{"formula": "amorphous In-Ga-Zn-O (In:Ga:Zn = 1:3:6)", "case": "O atom (bonded to 4 Zn; 3.17 Å from the defect) at interstitial H (charge -1; as a hydroxyl; nearest metals Zn at 2.2 Å, Zn at 2.4 Å, Ga at 2.4 Å, Zn at 2.7 Å and Zn at 2.8 Å)", "xc": "DFT (r2SCAN)", "remark": "such values missed their lab check; a learned potential made the glass; metals trap two of the electrons, and in HSE06 such forms are almost never as stable as charge +1; includes a lasting rearrangement of the glass", "quadrupole coupling C_Q of ¹⁷O [MHz]": -1.95, "field-gradient asymmetry η": 0.75}